## ordered ZnS0.5Se0.5 [Pmn21, No. 31], +1.6% (010) biaxial strain, out-of-plane dimension fixed
Stillinger-Weber (force field) results
energy relative to the unstrained cell: 5.859 meV/atom
mean in-plane stress, positive in tension: 2.649 GPa

## PbCaSb4O12 [P-31m, No. 162], uniaxially strained by -1% along [1-100]
DFT-PBEsol results
energy relative to the unstrained cell: 0.691 meV/atom
uniaxial stress, positive in tension: -1.672 GPa

## TiSeTe, 2D sheet, uniaxial strain of +2% parallel to the shortest primitive vector
MACE-MPA-0 (machine-learned potential) results
energy relative to the unstrained cell: 2.476 meV/atom
uniaxial stress, positive in tension: 1.018 N/m

## ordered W0.25Mo0.75Te2 [Imm2, No. 44], -1.5% (010) biaxial strain, out-of-plane dimension fixed
rev-vdW-DF2 results
remark: doubtful
energy relative to the unstrained cell: 5.996 meV/atom

## lead zinc selenide PbZnSe2 [R-3m, No. 166], (0001) in-plane biaxial strain of -1.2%
revPBE+D3(BJ) results
energy relative to the unstrained cell: 1.773 meV/atom
mean in-plane stress, positive in tension: -1.176 GPa

## MoAsF [R3m, No. 160], [1-100] axis strained by +2.25%, remaining dimensions unchanged
DFT (LDA) results
energy relative to the unstrained cell: 5.084 meV/atom
uniaxial stress, positive in tension: 4.620 GPa

## yttrium scandium gallium nitride YSc2GaN4 [P4/mmm, No. 123], (001) in-plane biaxial strain of +0.75%
PET-MAD-S 1.6 (machine-learned potential) results
energy relative to the unstrained cell: 1.318 meV/atom
mean in-plane stress, positive in tension: 2.314 GPa

## tetragonal monostrontium ruthenate [I4/mcm, No. 140], +2% (001) biaxial strain, out-of-plane dimension fixed
MACE-MPA-0 (machine-learned potential) results
energy relative to the unstrained cell: 10.12 meV/atom
mean in-plane stress, positive in tension: 6.179 GPa

## 2H-SiC [P63mc], +1% biaxial strain in the (0001) plane
DFT (LDA) results
energy relative to the unstrained cell: 3.870 meV/atom
mean in-plane stress, positive in tension: 5.997 GPa

## SiO2 [C2/c], -1.6% biaxial strain in the (010) plane
non-SCC DFTB (tight binding) results
energy relative to the unstrained cell: 2.167 meV/atom
mean in-plane stress, positive in tension: -1.576 GPa

## CoPtPdZn intermetallic [Pmm2, No. 25], (100) in-plane biaxial strain of -2%
DFT-PBEsol results
remark: doubtful: it includes the strain energy of another functional's geometry
energy relative to the unstrained cell: -5.900 meV/atom

## rock-salt lutetium monosulfide, (110) in-plane biaxial strain of -3%
PBE+D3(BJ) results
energy relative to the unstrained cell: 21.62 meV/atom
mean in-plane stress, positive in tension: -6.736 GPa

## ordered In0.5Ga0.5Sb [P3m1, No. 156], uniaxially strained by -1.5% along [1-100]
PET-OMAD-S (machine-learned potential) results
energy relative to the unstrained cell: 1.205 meV/atom
uniaxial stress, positive in tension: -0.823 GPa

## HfZrTiGeO8 [I-4], -0.75% uniaxial strain along [001]
DFT-PBEsol results
energy relative to the unstrained cell: 0.587 meV/atom
uniaxial stress, positive in tension: -2.147 GPa

## rock-salt stannous selenide [Fm-3m, No. 225], (110) in-plane biaxial strain of +2.4%
PET-OMat-S (machine-learned potential) results
energy relative to the unstrained cell: 7.872 meV/atom
mean in-plane stress, positive in tension: 1.815 GPa

## SnPbSeTe [P21/m, No. 11], (100) in-plane biaxial strain of -2.4%
DFT (LDA) results
remark: doubtful
energy relative to the unstrained cell: 11.32 meV/atom

## titanium nickel silicide TiNiSi2 [P4/mmm, No. 123], +1.5% (110) biaxial strain, out-of-plane dimension fixed
PET-OMAD-S (machine-learned potential) results
energy relative to the unstrained cell: 6.315 meV/atom
mean in-plane stress, positive in tension: 5.241 GPa

## TaCl2I2 [Immm, No. 71], sheared by +6.75% between the [010] and [100] axes
PET-OMAD-S+D3(BJ) (machine-learned potential) results
energy relative to the unstrained cell: 4.471 meV/atom
shear stress: 0.764 GPa

## GaGeSiO6 [P2, No. 3], (010) in-plane biaxial strain of -0.75%
MACE-MPA-0 (machine-learned potential) results
energy relative to the unstrained cell: 0.319 meV/atom
mean in-plane stress, positive in tension: -0.418 GPa

## ordered Ga0.5Al0.5 [C2/m, No. 12], (001) in-plane biaxial strain of +2%
MACE-MPA-0 (machine-learned potential) results
energy relative to the unstrained cell: 2.849 meV/atom
mean in-plane stress, positive in tension: 1.261 GPa

## cobalt nickel silicide CoNiSi4 [R-3m, No. 166], [11-20] axis strained by +1.5%, remaining dimensions unchanged
optB88-vdW results
remark: doubtful: it includes the strain energy of another functional's geometry
energy relative to the unstrained cell: -2.425 meV/atom

## TlSbPF [R3m, No. 160], uniaxially strained by -0.75% along [1-100]
rev-vdW-DF2 results
energy relative to the unstrained cell: 0.159 meV/atom
uniaxial stress, positive in tension: -0.312 GPa

## ordered Ge0.75Si0.25 [P3m1, No. 156], (0001) in-plane biaxial strain of -4.5%
PW91 results
energy relative to the unstrained cell: 55.83 meV/atom
mean in-plane stress, positive in tension: -9.350 GPa

## Al2CS [R3m, No. 160], uniaxially strained by -0.5% along [1-100]
DFT-PBEsol results
energy relative to the unstrained cell: 0.226 meV/atom
uniaxial stress, positive in tension: -0.945 GPa

## indium aluminum gallium oxide InAlGa2O6 [Cm, No. 8], [100] axis strained by +3.6%, remaining dimensions unchanged
DFT-PBEsol results
energy relative to the unstrained cell: 8.047 meV/atom
uniaxial stress, positive in tension: 6.514 GPa

## barium lead zirconium oxide BaPbZr2O6 [Pmm2, No. 25], (100) in-plane biaxial strain of +3%
MACE-MPA-0 (machine-learned potential) results
energy relative to the unstrained cell: 18.26 meV/atom
mean in-plane stress, positive in tension: 5.590 GPa

## BiNiO3 [R3c], -0.5% biaxial strain in the (0001) plane
PET-OMAD-S (machine-learned potential) results
energy relative to the unstrained cell: 0.520 meV/atom
mean in-plane stress, positive in tension: -1.479 GPa

## manganese mononitride [P63mc, No. 186], +2% (0001) biaxial strain, out-of-plane dimension fixed
CHGNet 0.3.0 (machine-learned potential) results
energy relative to the unstrained cell: 4.521 meV/atom
mean in-plane stress, positive in tension: 3.172 GPa

## AlInPAs [R3m, No. 160], (11-20) in-plane biaxial strain of +1.6%
DFT (LDA) results
remark: doubtful: it includes the strain energy of another functional's geometry
energy relative to the unstrained cell: 18.84 meV/atom

## caesium hexafluorobismuthate [R-3, No. 148], sheared by +1.8% between the [1-100] and [0001] axes
PET-MAD-S 1.6 (machine-learned potential) results
energy relative to the unstrained cell: 0.003 meV/atom
shear stress: 0.022 GPa

## Mg2PtPd intermetallic [Fm-3m, No. 225], uniaxially strained by +1% along [111]
SevenNet-l3i5 (machine-learned potential) results
energy relative to the unstrained cell: 0.541 meV/atom
uniaxial stress, positive in tension: 1.062 GPa

## Si6GeC5 [P31m], +2% biaxial strain in the (0001) plane
PET-OMat-S (machine-learned potential) results
energy relative to the unstrained cell: 13.20 meV/atom
mean in-plane stress, positive in tension: 8.525 GPa